* a-SiO$_2$ functionalized with OH at 4.1 groups/nm², O atom (in a molecule with no bond to the surface; bonded to H and C; accepting 2 H bonds from O, donating an H bond to O) of intact adsorbed tBuOH, θ = 0.69 nm⁻²: r2SCAN ΔSCF on r2SCAN+rVV10 geometries (remark: not checked against measurements; one small patch, and a learned potential made the glass; the surface is metastable, as it has a lower form) core-level O 1s binding-energy shift (relative to O bonded to H and C in gaseous tBuOH) 0.44 eV, initial-state part of the O 1s shift (relative to O bonded to H and C in gaseous tBuOH) 1.69 eV, final-state (screening) part of the O 1s shift (relative to O bonded to H and C in gaseous tBuOH) -1.25 eV
* orthorhombic Hf0.5Zr0.5O2(100) on amorphous SiO2, O atom (bonded to 2 Zr at 2.08 to 2.41 Å and 2 Hf at 2.16 to 2.30 Å; 2.3 Å from the defect's centre; 5.2 Å into the orthorhombic Hf0.5Zr0.5O2 from the interface) at an O vacancy (charge +2; 4.5 Å into the orthorhombic Hf0.5Zr0.5O2 from the interface) in a stack: r2SCAN ΔSCF on HSE06 geometries (remark: atoms' shifts narrowly missed their lab check; one small model of the interface; the alloy is an ordered stand-in; includes a wider rearrangement of the stack) defect-induced shift in the O 1s binding energy of the same atom 0.45 eV
* a-InGaO (In:Ga = 2:1), O atom (neighbours Ga at 1.83 Å (which has 4 O), In at 2.14 Å (7 O), In at 2.33 Å (5 O); H at 2.24 Å; 2.24 Å from the defect) at an O vacancy holding one H (charge -1; as H on metal; the missing O was bonded to 2 In and 1 Ga; nearest metals Ga at 1.6 Å, In at 1.9 Å, In at 2.4 Å, In at 3.1 Å and Ga at 3.1 Å): HSE06 ΔSCF on r2SCAN geometries (remark: not checked against measurements; a learned potential made the glass; metals trap two of the electrons, and in HSE06 such forms are almost never as stable as charge +1; without the cell's charged background, about 0.2 eV higher per unit of positive charge) O 1s core-level binding energy shift relative to the O average in the defect-free film -0.21 eV
* SiO$_2$ on (111) silicon (model 2), O atom (bonded to 2 Si at 1.61 to 1.66 Å with an angle of 140°; 3.8 Å from the defect's centre; at the interface) at a Si dangling bond (backed by three Si, a centre of the Pb family) (charge 0; spin moment 1 μB; 1.6 Å into the Si from the interface) in a stack: PBEsol ΔSCF on HSE06 geometries (remark: atoms' shifts narrowly missed their lab check; one small model of the interface; the mean of any spin-split line) ΔE$_B$(O 1s) referenced to the average line position inside the a-SiO$_2$ layer without the defect -1.02 eV
* overlayer of Al$_2$O$_3$ on (001)-oriented In$_{0.5}$Ga$_{0.5}$As terminated by cations, O atom (bonded to 1 Si at 1.57 Å and 1 Al at 1.90 Å with an angle of 151°; bonded to the added Si; 0.4 Å into the amorphous Al2O3 from the interface) at a Ga dangling bond (backed by two As and one O) with Si in place of the Ga (charge +2; 0.9 Å into the In0.5Ga0.5As from the interface) in a stack: PBEsol ΔSCF on HSE06 geometries (remark: atoms' shifts narrowly missed their lab check; one small model of the interface; the alloy is an ordered stand-in; includes a wider rearrangement of the stack; the defect has rebonded away from its first site) ΔE$_B$(O 1s) referenced to the average line position inside the a-Al$_2$O$_3$ layer without the defect 0.22 eV, initial-state component of the O 1s binding-energy shift, referenced to the average peak position inside the pristine a-Al$_2$O$_3$ 1.65 eV, O 1s final-state shift, referenced to the mean peak position in the interior of the pristine amorphous Al$_2$O$_3$ -1.43 eV
* a-InGaO (In:Ga = 1:1), O atom (neighbours Ga at 1.88 Å (which has 4 O), Ga at 1.98 Å (5 O), In at 2.20 Å (5 O), In at 2.61 Å (5 O); 2.25 Å from the defect) at an O vacancy (charge 0; the missing O was bonded to 3 In and 1 Ga; nearest metals In at 1.7 Å, In at 2.0 Å, In at 2.4 Å, Ga at 2.4 Å and Ga at 3.4 Å): LAK ΔSCF on r2SCAN geometries (remark: not checked against measurements; a learned potential made the glass) O 1s core-level binding energy shift relative to the O average in the defect-free film -0.14 eV
* a-ZrO$_2$/a-Al$_2$O$_3$ stack, O atom (bonded to 3 Zr at 2.04 to 2.21 Å; 2.0 Å from the defect's centre; 1.0 Å into the amorphous ZrO2 from the interface) at an O vacancy (charge +1; spin moment 1 μB; 1.8 Å into the amorphous ZrO2 from the interface) in a stack: PBEsol ΔSCF on HSE06 geometries (remark: atoms' shifts narrowly missed their lab check; one small model of the interface; the mean of any spin-split line) ΔE$_B$(O 1s) referenced to the average line position inside the a-ZrO$_2$ layer without the defect 0.41 eV
* amorphous In-Ga-Zn oxide (In:Ga:Zn = 2:3:1), O atom (of a hydroxyl; neighbours In at 2.23 Å (which has 4 O), In at 2.28 Å (6 O), In at 2.40 Å (6 O); H at 0.978 Å; 0.98 Å from the defect) at an O vacancy holding two H (charge +2; as one H on metal and a hydroxyl; the missing O was bonded to 2 In and 1 Ga; nearest metals Ga at 1.8 Å, In at 2.1 Å, In at 2.5 Å, Ga at 2.9 Å and Zn at 3.1 Å): LAK ΔSCF on r2SCAN geometries (remark: a learned potential made the glass; without the cell's charged background, about 0.2 eV higher per unit of positive charge) O 1s core-level binding energy shift relative to the O average in the defect-free film 1.58 eV
* clean Co(0001) surface, O atom (bonded to H and C) of intact adsorbed tBuCOOH, θ = 1.19 nm⁻²: PBEsol ΔSCF on r2SCAN+rVV10 geometries (remark: not checked against measurements) core-level O 1s binding-energy shift (relative to O bonded to H and C in gaseous tBuCOOH, after adding the adsorbate-free surface's work function) -1.21 eV
* a-InZnO (In:Zn = 2:1), O atom (neighbours Zn at 1.98 Å (which has 4 O), In at 2.17 Å (5 O), In at 2.21 Å (6 O), In at 2.32 Å (6 O); 2.87 Å from the defect) at interstitial H (charge -1; as H on metal; nearest metals In at 1.8 Å, Zn at 2.2 Å, Zn at 2.5 Å, In at 2.7 Å and In at 3.0 Å): r2SCAN ΔSCF (remark: not checked against measurements; a learned potential made the glass; usually not the lowest form at this charge; includes a lasting rearrangement of the glass; without the cell's charged background, about 0.2 eV higher per unit of positive charge) O 1s core-level binding energy shift relative to the O average in the defect-free film -0.02 eV
* bare Cu(100), O atom (bonded to H and C) of intact adsorbed acetic acid, coverage 0.99 per nm²: PBEsol ΔSCF on r2SCAN+rVV10 geometries (remark: not checked against measurements) O 1s BE shift (adsorbate-free surface WF added, ref. O bound to H and C in AcOH gas) -1.89 eV
* amorphous multicomponent oxide with In, Ga and Zn cations in a mole ratio of 1:4:1, O atom (neighbours Ga at 1.85 Å (which has 4 O), Ga at 1.94 Å (4 O), In at 2.14 Å (5 O)), defect-free, melt-quenched sample 6: LAK ΔSCF on r2SCAN geometries (remark: not checked against measurements; a learned potential made the glass) O 1s core-level binding energy shift relative to the O average in the defect-free film 0.76 eV
* a-GaZnO (Ga:Zn = 1:1), O atom (neighbours Ga at 1.82 Å (which has 4 O), Zn at 1.89 Å (3 O), Ga at 1.89 Å (4 O); 2.89 Å from the defect) at an O vacancy (charge +2; the missing O was bonded to 2 Ga and 2 Zn; nearest metals Ga at 1.9 Å, Zn at 2.2 Å, Zn at 2.3 Å, Ga at 3.3 Å and Zn at 3.6 Å): HSE06 ΔSCF on r2SCAN geometries (remark: not checked against measurements; a learned potential made the glass; includes a lasting rearrangement of the glass; without the cell's charged background, about 0.2 eV higher per unit of positive charge) O 1s core-level binding energy shift relative to the O average in the defect-free film 0.53 eV
* hydroxylated monoclinic HfO$_2$($\bar{1}$11) surface (2.3 terminal OH/nm², 2.3 bridging OH/nm²), O atom (in H3OSi; bonded to H and Si, and to Hf of the surface) of the adsorbed product of the step O-SiH2(NEt2)* + H2O → O-SiH2(OH)* + HNEt2 (earlier: SiH2(NEt2)2 binds at O-H and loses NEt2 as HNEt2), θ = 0.76 nm⁻²: HSE06 ΔSCF on r2SCAN+rVV10 geometries (remark: not checked against measurements; the product may have lower forms) O 1s binding energy shift relative to O bonded to 2 H in gas-phase H$_2$O -2.15 eV
* amorphous multicomponent oxide with In, Ga and Zn cations in a mole ratio of 1:2:1, O atom (of a hydroxyl; neighbours Ga at 1.84 Å (which has 4 O), In at 2.11 Å (6 O); H at 1.002 Å; 1.0 Å from the defect) at an O vacancy holding two H (charge +2; as one H on metal and a hydroxyl; the missing O was bonded to 1 In, 1 Ga and 1 Zn; nearest metals Zn at 1.9 Å, Ga at 2.1 Å, In at 2.9 Å, Ga at 3.3 Å and Ga at 3.3 Å): LAK ΔSCF on r2SCAN geometries (remark: a learned potential made the glass; without the cell's charged background, about 0.2 eV higher per unit of positive charge) O 1s core-level binding energy shift relative to the O average in the defect-free film 1.48 eV
* amorphous In-Ga-Zn oxide (In:Ga:Zn = 1:3:6), hydroxyl's O at interstitial H (charge +1): r2SCAN ΔSCF (remark: a learned potential made the glass; without the cell's charged background, about 0.2 eV higher per unit of positive charge; some sites aren't minima in HSE06; some sites include a lasting rearrangement of the glass) mean O 1s core-level binding-energy shift over 31 sites (relative to the O mean in the defect-free film) 1.44 eV, lowest O 1s core-level shift among 31 sites, relative to the mean O 1s binding energy of the defect-free film 0.47 eV, O 1s core-level binding energy shift relative to the O average in the defect-free film (maximum over 31 sites) 2.57 eV, O 1s XPS binding energy shift from the oxygen average of the defect-free film, mean of the 7 sites coordinated to 1 Ga and 1 Zn 1.51 eV, O 1s XPS binding energy shift from the oxygen average of the defect-free film, mean of the 3 sites coordinated to 1 Ga and 2 Zn 1.74 eV, O 1s XPS binding energy shift from the oxygen average of the defect-free film, mean of the 3 sites coordinated to 1 In and 1 Zn 0.99 eV